GFN1-xTB (tight binding) gives SiGe in P6$_3$mc (-4.5% (11-20) biaxial strain) an average volume per atom of 22.0 Å3/atom.
PBEsol predicts that TaNbN$_2$ in P4/mmm has an average volume per atom of 10.5 Å3/atom.
PET-OMAD-S (machine-learned potential) predicts that In$_6$PAs$_5$ in P3m1 has a bulk modulus of 55 GPa.
B3PW91 gives tetragonal SrC2 in I4/mmm a computed minimum direct band gap of 4.165 eV.
WC gives V$_5$B$_2$Si T2 phase (uniaxial strain ε = +3% along [110]) a density of states within about 0.4 eV of the Fermi energy of 0.499 states/eV per atom.
LDA gives NbPtNi in Imm2 (same cell size and shape as VPtNi) a density of states within about 0.2 eV of the Fermi energy of 0.580 states/eV per atom and an average electron speed at the Fermi level of 5.270 10⁵ m/s.
PBEsol predicts that Mg$_2$OsH$_6$ in Fm-3m (+1% (111) biaxial strain) has an average volume per atom of 8.1 Å3/atom.
PBE gives Pb5SSe4 in Immm (+2.4% uniaxial strain along [001]) an electron effective mass m* of 0.14 m0.
r2SCAN gives LiAlSn$_2$P$_4$ in I-4 (remark: doubtful: it includes the strain energy of another functional's geometry) a formation energy per atom of -0.36 eV per atom.
revPBE predicts that AlTaO$_4$ (aluminium tantalate) in P-4m2 (remark: doubtful) has a hole eff. mass (directional harmonic avg.) of 1.044 m0.
PBE predicts that NiCu in P-6m2 (remark: doubtful) has a density of states within about 0.2 eV of the Fermi energy of 0.865 states/eV per atom and an electron spin polarization in an energy window around E$_F$ of -25.41 %.
PBE gives Li2TaNbO6 in P4/m (at 4 GPa) an average volume per atom of 11.3 Å3/atom.